Calculated properties

DD-r2SCAN gives the vacancy–F complex (Va_Al–F_O) in theta-aluminum oxide in C2/m (global-minimum configuration found for each charge state) (remark: the supercell may bias an open shell's anisotropy; not checked against measurements) a lowest eigenvalue of the elastic dipole tensor in charge state 0 (positive for lattice expansion) of -11.5 eV, an intermediate eigenvalue of the elastic dipole tensor in charge state 0 (positive for lattice expansion) of 1.0 eV and a maximum eigenvalue of the elastic dipole tensor P_ij for q = 0 (positive = expansive) of 3.9 eV.

one-shot HSE06 on r2SCAN+rVV10 orbitals and geometries gives a freestanding (001)-oriented Hf₀.₅Zr₀.₅O₂ thin film 3 cation layers thick, cut from the ferroelectric orthorhombic Pca2_1 phase (polarization along the c axis, alternating Hf/Zr layers, per 26 Å² surface cell: 2 adsorbed H₂O per side, 1 H⁺ moved from the positive to the negative side) (remark: not checked against measurements; sensitive to the arrangement of H; the k-mesh can miss a band edge) an ionization energy I at the face with positive polarization charge of 6.85 eV, an IE of the P⁻ face of 6.38 eV, an E_vac − E_CBM at the positive polar face of 0.96 eV, a P− surface electron affinity of 0.49 eV and a theoretical electronic band gap (counting any surface states) of 5.89 eV.

r²SCAN gives the recoil ejection of F from the surface of rearranged form of amorphous SiO2 with OH, then modified (added HF: 0.7 per nm²) (F atom 1.47 Å below the topmost atom, with 1 F-Si bond to the surface, recoil along the outward surface normal, 1.45 nm² cell, 0 K) (remark: a learned potential made the glass; on a coarse k-mesh that may miss the band edges) a theoretical VBM–CBM gap of the slab before the recoil kick of 6.50 eV.

optB88-vdW//rev-vdW-DF2 predicts that the reaction MoCp2* → Mo(Cp)* + (Cp)* on Si-terminated Mo3Si(110) (remark: this method puts whole depositions too far uphill) has a reaction energy E_rxn, non-interacting separate adsorbates of -1.16 eV.

r2SCAN + T-matrix and Boltzmann transport gives Mo on the In site in zinc-blende indium phosphide (q = +1, S = 2/2, without phonon–carrier scattering, n_def = 1×10²⁰ cm⁻³) (remark: this method missed its lab check on dopants that give free carriers; the defect's scattering is probably a little low; leaves out scattering by the defect's spin or reorientation) a lattice thermal conductivity at 300 K with defect scattering from force-constant changes only of 38.2 W/mK.

r2SCAN+rVV10 predicts that the band of the rock of CH3 bonded to C (mixed with the C-C stretch of CH3 bonded to C; rock of CH3 bonded to N; the 4th highest in wavenumber of 4 such; 2 modes per cell) at the reacting site after the step Si-H* + Hf(NEtMe)4 → Si-Hf(NEtMe)3* + HNEtMe on Si(100)-(2×1), with one H on each dimer atom (1.2 nm² cell) (remark: the product may have lower forms) has a mean harmonic wavenumber weighted by IR intensity of 900 1/cm and a harmonic band position after H → D exchange of 742 1/cm.

ωB97X-D3(BJ) predicts that gaseous PdI (name: palladium monoiodide) has a Hirshfeld partial charge on palladium of 0.42 e, a Hirshfeld partial charge on iodine of -0.42 e, an integrated spin density on the Pd atom (Hirshfeld partitioning) of 0.83 and an integrated spin density on the I atom (Hirshfeld partitioning) of 0.17.

scalar-relativistic r2SCAN gives the B–P pair (neutral atoms, isolated) (spin-polarized (unrestricted), lowest state found) a net number of unpaired electrons at 1.4 Å of 0.00 and a net number of unpaired electrons at 1.5 Å of 2.

transition-state theory on rev-vdW-DF2//r2SCAN+rVV10 gives HfCl4 adsorbed on a full inhibitor layer of trimethoxy(propyl)silane (bound by Si(nPr)(OMe)3 → SiC6H15O3* + ½ H2; 1.9 per nm²) on clean Ru(0001) surface (slab cell with a surface area of 1.57 nm²) (remark: not checked against measurements; with estimated vibrations) an Arrhenius activation energy for molecular desorption (250 °C) of 0.66 eV, a log10 of the rate constant for non-dissociative desorption in s⁻¹ at 150 °C of 9.2, a log10 of the rate constant for non-dissociative desorption in s⁻¹ at 250 °C of 10.7 and a log10 of the rate constant for non-dissociative desorption in s⁻¹ at 350 °C of 11.7.

DD-PBE0 predicts that interstitial O in amorphous In-Ga-Zn oxide (In:Ga:Zn = 1:2:1) (at a site where it rests at charge 0 as a peroxide ion, with O bonded to Ga at 1.89 Å, Zn at 2.09 Å, and O bonded to Zn at 2.03 Å, In at 2.16 Å, Fermi level at the conduction band minimum, against ½O2) (remark: a learned potential made the glass; not checked against measurements, and a related check on crystals missed; a single hole may be bound too weakly; one site in one model; a lower form of another sort isn't counted) has a formation energy in charge state -1 of 0.12 eV.

PBE0-D3(BJ)/SMD//B3LYP-D4 gives HF₂⁻ attack on a Si(OSiH₃)₂(OH)-OSiH₃ cluster representing SiO₂ with Si–O bond rupture in aqueous medium (1 M etchant, 3 more waters treated explicitly, associative channel) (remark: this method missed its lab check) a free energy of the product complex with respect to the isolated reactants at 25 °C of 25.8 kJ/mol.

r2SCAN+rVV10//rev-vdW-DF2 gives the surface reaction Rh(acac)2(ads) + H(ads) → Rh(acac)(ads) + Hacac(ads) on Rh(211) (Hacac: acetylacetone (enol), acac: acetylacetonate) (remark: the same calculation in rev-vdW-DF2 missed its lab check; only an estimate, as no saddle converged; the slab's lower magnetic state isn't used) an activation energy E_a (reference: reactants adsorbed separately) of 1.85 eV.